Simulation summary

Calculations on FrCoTaO2F4 (space group C2) with HSE06 yield a calculated E_g^dir of 4.47 eV and a calculated band-gap energy (incl. SOC) of 4.41 eV. With HSE06, we obtain for Rb2YCu3F12 (space group C2) a calculated E_g^dir of 1.73 eV. Calculations on SrEu2AsCl3 (space group P4/mmm) with HSE06 yield a calculated E_g^dir of 1.05 eV. With HSE06, we obtain for PtIrO4 (space group I4_1md) a calculated E_g^dir of 1.23 eV.